When tetragonal ordered CsSn0.5Ge0.5Br3 [P4/m, #83] (biaxial ε∥ = +1.6%, (100) plane) is calculated with DFT-PBEsol, the mean atomic volume is 35.9 Å³/atom.

We ran DFT (r2SCAN) on KLaSn2O6 [Fm-3m] and found that its Voigt–Reuss–Hill shear modulus is 100.3 GPa, its E_Hill is 252.2 GPa, its single-crystal elastic constant C11 is 329.2 GPa, its single-crystal elastic constant C12 is 95.42 GPa and its single-crystal elastic constant C44 is 90.55 GPa.